Task: estimate the r²SCAN result for La2TiN2Se2 in I4/mmm, No. 139.
Answer: direction-averaged hole mass m_h (harmonic mean) 0.310 m_e

Q: What does rVV10 give for C16H4Cl4N4 in P-1 (+0.5% biaxial strain in the (010) plane) (remark: doubtful)?
A: The direction-averaged hole mass m_h (harmonic mean) is 1.249 m_e.

Task: estimate the rVV10 result for C26H16Te2 in P21/c.
Answer: direction-averaged hole mass m_h (harmonic mean) 2.210 m_e, VRH shear modulus G 4.93 GPa, polycrystalline Young's modulus (Hill) 13.35 GPa and Poisson's ratio (Hill) 0.353

Task: estimate the SCAN result for In2AlPAs2 in P3m1, No. 156 (pressurized to 6 GPa).
Answer: direction-averaged hole mass m_h (harmonic mean) 0.197 m_e

Task: estimate the r²SCAN+rVV10 result for SnC2O4 in C2/c (-1.5% biaxial strain in the (001) plane) (remark: doubtful).
Answer: direction-averaged hole mass m_h (harmonic mean) 1.373 m_e

Task: estimate the GGA-PBEsol result for Y3Lu3Ta2O14 in C2, No. 5 (+1.2% [010]/[001] shear strain).
Answer: direction-averaged hole mass m_h (harmonic mean) 1.771 m_e, strain energy per atom 0.562 meV per atom and shear stress 1.159 GPa

Task: estimate the rVV10 result for N in P42/mnm (at 2 GPa).
Answer: direction-averaged hole mass m_h (harmonic mean) 3.768 m_e

Task: estimate the r²SCAN+D3(BJ) result for C8H9NSe in P-1, No. 2 ((001) in-plane biaxial strain of +0.75%) (remark: doubtful).
Answer: direction-averaged hole mass m_h (harmonic mean) 3.346 m_e